Simulation summary

Ti2Au4Cd3 (space group P-3m1)
functional: SOGGA
electronic density of states near the Fermi level (within about 0.2 eV): 0.637 states/eV per atom

Pb3Ge7 (space group I-4m2)
functional: DFT-PBEsol
electronic density of states near the Fermi level (within about 0.2 eV): 0.409 states/eV per atom

Ti3Ru2In3 (space group P-62m)
functional: r2SCAN-L
electronic density of states near the Fermi level (within about 0.2 eV): 0.793 states/eV per atom

ZrNi2P2 (space group I4/mmm)
functional: DFT-PBEsol
electronic density of states near the Fermi level (within about 0.2 eV): 0.375 states/eV per atom

TaVN (space group P4/nmm)
functional: DFT (LDA)
electronic density of states near the Fermi level (within about 0.2 eV): 0.476 states/eV per atom

YPd5Al2 (space group I4/mmm), under 5 GPa pressure
functional: DFT-PBEsol
electronic density of states near the Fermi level (within about 0.2 eV): 0.254 states/eV per atom

ScAsSb (space group P4/nmm)
functional: DFT-PBEsol
remark: doubtful
electronic density of states near the Fermi level (within about 0.2 eV): 0.592 states/eV per atom

UWN4 (space group P4/mmm), +1% equibiaxial strain in (001)
functional: SG4
electronic density of states near the Fermi level (within about 0.2 eV): 0.417 states/eV per atom
strain-induced change in total energy: 4.314 meV atom⁻¹
mean in-plane normal stress in the tension-positive convention: 6.464 GPa

Ta2Nb7 (space group C2/m), under 8 GPa pressure
functional: r2SCAN+rVV10
electronic density of states near the Fermi level (within about 0.2 eV): 1.300 states/eV per atom

W2Co3Al (space group P4/mmm)
functional: vdW-DF-C09
electronic density of states near the Fermi level (within about 0.2 eV): 0.497 states/eV per atom

Ta2Si (ditantalum silicide) (space group I4/mcm), uniaxial strain ε = +0.8% along [100]
functional: r2SCAN+SOC
electronic density of states near the Fermi level (within about 0.2 eV): 0.402 states/eV per atom

SnReSSe3 (space group Pm)
functional: MS-PBEl
electronic density of states near the Fermi level (within about 0.2 eV): 0.513 states/eV per atom
spin polarization near the Fermi level: 38.93 %
maximum site-projected spin moment: 1.023 Bohr magnetons

CoAgInSb (space group P2/m)
functional: mBEEF
electronic density of states near the Fermi level (within about 0.2 eV): 0.518 states/eV per atom

Ta3Al4 (space group I4/mmm), on the lattice of Mo3Al4
functional: MS0
electronic density of states near the Fermi level (within about 0.2 eV): 0.654 states/eV per atom

CrMnPt6 (space group P4/mmm), +2% equibiaxial strain in (110)
functional: DFT (LDA)
electronic density of states near the Fermi level (within about 0.2 eV): 1.236 states/eV per atom
spin polarization near the Fermi level: 51.58 %
maximum site-projected spin moment: 3.704 Bohr magnetons

ScPt6Cd (space group P4/mmm)
functional: DFT-HSE06
electronic density of states near the Fermi level (within about 0.2 eV): 0.655 states/eV per atom
G_Hill: 74.45 GPa
Young's modulus (Voigt–Reuss–Hill average): 200.0 GPa
single-crystal elastic constant C11: 287.8 GPa
single-crystal elastic constant C12: 174.8 GPa
single-crystal elastic constant C13: 177.1 GPa

MgTiCdGa (space group Pmmm), -0.5% equibiaxial strain in (010)
functional: LDA+SOC
electronic density of states near the Fermi level (within about 0.2 eV): 0.487 states/eV per atom
average band velocity magnitude at EF: 4.161 10⁵ m/s

Hf2NbSe3Te3 (space group P3m1), +2% equibiaxial strain in (0001)
functional: DFT-HSE06
electronic density of states near the Fermi level (within about 0.2 eV): 0.309 states/eV per atom

BaCu3O4 (space group Cmmm), uniaxial strain ε = -2.25% along [100]
functional: DFT-r2SCAN
remark: doubtful: the run may have ended in a false, metastable or unconverged electronic or spin state
electronic density of states near the Fermi level (within about 0.2 eV): 0.364 states/eV per atom

FeAuSb4 (space group P2/m), +3% biaxial strain in the (001) plane
functional: DFT-PBEsol
electronic density of states near the Fermi level (within about 0.2 eV): 0.610 states/eV per atom
strain-induced change in total energy: 21.89 meV atom⁻¹
mean in-plane normal stress in the tension-positive convention: 4.847 GPa

ordered In0.75Al0.25As (space group P2/m), lattice parameters set to In3AlSb4 values
functional: SCAN+rVV10
remark: doubtful: a control may not isolate what it is meant to, or may not be quite as described
electronic density of states near the Fermi level (within about 0.2 eV): 0.436 states/eV per atom

LiMgPtSb (space group F-43m)
functional: DFT-HSE06
electronic density of states near the Fermi level (within about 0.2 eV): 0.077 states/eV per atom
G_Hill: 33.86 GPa
Young's modulus (Voigt–Reuss–Hill average): 90.68 GPa
single-crystal elastic constant C11: 112.8 GPa
single-crystal elastic constant C12: 84.60 GPa
single-crystal elastic constant C44: 59.97 GPa

DyAgCu4 (space group F-43m), -2% biaxial strain in the (111) plane
functional: DFT-PBEsol
remark: doubtful
electronic density of states near the Fermi level (within about 0.2 eV): 1.411 states/eV per atom
spin polarization near the Fermi level: -63.79 %

SnReS4 (space group C2/m)
functional: rSCAN
electronic density of states near the Fermi level (within about 0.2 eV): 0.322 states/eV per atom
spin polarization near the Fermi level: 51.09 %
maximum site-projected spin moment: 2.168 Bohr magnetons